Calculated properties

Task: estimate the GW (G0W0@r2SCAN) result for Ba2O9P2Te (space group #2).
Answer: theoretical min. direct gap 6.36 eV, quasiparticle renormalization factor Z at the VBM 0.79, Z_CBM 0.84, theoretical electronic band gap E_g with SOC included 6.29 eV and theoretical lowest direct energy gap with spin–orbit effects 6.32 eV

Q: What does r2SCAN meta-GGA give for WAlB4 (space group Immm)?
A: The unscreened Drude ħω_p is 5.99 eV, the smallest eigenvalue of the unscreened plasma frequency tensor is 5.12 eV, the solar-weighted absorptance of an optically thick sample is 45 %, the light transmittance τ_v of a 10 nm layer is 36 %, the width of the hyperbolic frequency range is 0.00 eV and the mean ε2 over 800–2500 nm (interband only, no Drude term) is 20.

Task: estimate the r2SCAN meta-GGA result for Al4Fe7Ga (space group #164).
Answer: Fe 3d orbital occupancy per atom 6.8, barycentre of the filled part of the Fe 3d band referenced to the Fermi energy -2.58 eV, Ga 4s orbital occupancy per atom 1.1, barycentre of the filled part of the Ga 4s band referenced to the Fermi energy -7.61 eV, Ga 4p orbital occupancy per atom 2.5 and barycentre of the filled part of the Ga 4p band referenced to the Fermi energy -4.31 eV

Task: estimate the r2SCAN+rVV10 result for AuRb2S4V (space group #70).
Answer: avg. Bader charge (Rb) 0.84 e, avg. Bader charge (Au) 0.04 e, avg. Bader charge (V) 1.57 e and avg. Bader charge (S) -0.82 e

Q: What does r2SCAN meta-GGA give for CaMg2MnSe4 (space group #139)?
A: The magnetic moment is 0.00 μB/atom.

Task: estimate the r2SCAN+rVV10 result for C8H20Cu4N2O18P4 (space group #2).
Answer: principal component of the electric field gradient at the nitrogen site -6.92 ×10²¹ V/m², EFG asymmetry parameter η at the N site 0.43, magnitude of C_Q(N) 3.42 MHz and highest NQR transition frequency for N 2.93 MHz

Task: estimate the r2SCAN+rVV10 result for RbLaMgSe3 (space group Cmcm).
Answer: formation energy -1.83 eV/atom

Q: What does r2SCAN+rVV10 give for HfNiS3Sn (space group #63)?
A: The effective mass of electrons is 0.57 mₑ.